Computed values

Q: What does vdW-DF-cx give for NaPbIrH6 (space group F-43m)?
A: The bulk modulus B is 42 GPa.

Task: estimate the hybrid DFT (HSE06) result for Bi2In2S (space group R-3m).
Answer: calculated energy gap 0.00 eV